At the r2SCAN on r2SCAN+rVV10 geometries level, intact adsorbed imidazole on (101) surface of α-cristobalite SiO2 bearing 2.4 trimethylsiloxy and 2.4 OH groups per square nanometer (coverage 0.61 per nm²) (remark: one of several forms of this termination) shows a change in the vacuum energy level from the adsorbate-free to the adsorbate-covered surface of -0.30 eV.